Formula; Space group; System; Method; Remark; Result
zinc-blende GaP; F-43m; Si on Ga's site next to a vacancy of Ga, charge 0, Cs symmetry, local vibrational mode: the highest of 4, mainly a stretch of P-Si; DFT (r2SCAN); "the ground state's spin is unsure; a nearby empty level may soften the modes too much"; isotope shift of the harmonic wavenumber (³⁰Si in place of ²⁸Si at the defect's Si) -8.9 cm-1
zinc-blende ZnTe; -; zinc vacancy defect complexed with an interstitial hydrogen atom, charge -1, C3v symmetry, local vibrational mode: the 2nd highest of 2, a bend or wag of H across its bond to Te, 2-fold degenerate; DFT (r2SCAN); -; "isotope shift of the harmonic wavenumber (D in place of the defect's H) -106.8 cm-1; harmonic H/D wavenumber ratio (D in place of the defect's H) 1.382"